According to r2SCAN, BaCa3H4N4 (space group #107) has a hole mass (harmonic mean over directions) of 1.066 m_e and a highest zone-centre vibration of the computed cell of 3523 cm⁻¹. At the PBEsol level, Ag3TaS3Se (space group #160) shows a hole mass (harmonic mean over directions) of 0.687 m_e, a shear modulus (Hill average) of 13.56 GPa, a Young's modulus (Hill average) of 35.06 GPa, an elastic constant C11 of 46.76 GPa and an elastic constant C12 of 17.79 GPa. At the r2SCAN level, Ba2Cu2HfSe5 (space group #12) (remark: doubtful: the gap is so narrow that the bands may be inverted) shows a hole mass (harmonic mean over directions) of 0.467 m_e. At the MS0 level, Sc3Tl2InSe6 (space group #12) shows a hole mass (harmonic mean over directions) of 0.235 m_e. At the r2SCAN level, Cd6S2Te3Se (space group #8) shows a hole mass (harmonic mean over directions) of 0.238 m_e, a shear modulus (Hill average) of 14.94 GPa, a Young's modulus (Hill average) of 40.51 GPa, a highest zone-centre vibration of the computed cell of 263.6 cm⁻¹, an energy of mixing from Cd3STe2 and Cd3SSe2 in the P3m1 structure of 5.226 meV/atom and a Poisson's ratio (Hill average) of 0.355. According to HSE06, YNbO4 (space group #12) (remark: doubtful) has a hole mass (harmonic mean over directions) of 8.173 m_e. According to r2SCAN, KAgH2F4 (space group I422) (remark: doubtful) has a hole mass (harmonic mean over directions) of 3.781 m_e. According to r2SCAN, ZnBiS2Cl (space group #12) (remark: doubtful) has a hole mass (harmonic mean over directions) of 0.661 m_e. According to PBEsol+SOC, Li2BaSnTe2Se2 (space group #42) has a hole mass (harmonic mean over directions) of 0.577 m_e. According to PBEsol, GaAsO3 (space group R3m) has a hole mass (harmonic mean over directions) of 1.571 m_e, an elastic constant C11 of 219.1 GPa, an elastic constant C12 of 125.6 GPa, an elastic constant C13 of 34.06 GPa and an elastic constant C33 of 130.7 GPa. At the LDA level, Li4NI (space group R-3m) (remark: doubtful) shows a hole mass (harmonic mean over directions) of 0.881 m_e. According to BEEF-vdW, LuTaS4 (space group C2/c) has a hole mass (harmonic mean over directions) of 0.422 m_e. At the mBEEF level, SrGeAs2O8 (space group #12) (remark: doubtful) shows a hole mass (harmonic mean over directions) of 2.077 m_e. According to r2SCAN-L, CdScAsS (space group #160) has a hole mass (harmonic mean over directions) of 1.729 m_e. At the rVV10 level, K2ThI6 (space group #162) shows a hole mass (harmonic mean over directions) of 0.867 m_e, a shear modulus (Hill average) of 3.40 GPa, a Young's modulus (Hill average) of 9.12 GPa, an elastic constant C11 of 15.53 GPa, an elastic constant C12 of 7.34 GPa and an elastic constant C13 of 5.48 GPa. At the LDA level, Al4GeSb2Te (space group #121) shows a hole mass (harmonic mean over directions) of 0.195 m_e.